First-principles data

crystal, symmetry, method, remark, mixing enthalpy with respect to Cmme Sn2OFBr and Cmme Sn2OFI [meV atom⁻¹]
orthorhombic Sn4O2F2IBr, #35, DFT-PBEsol, doubtful: the cell and its end members may not have kept one structure, 5.093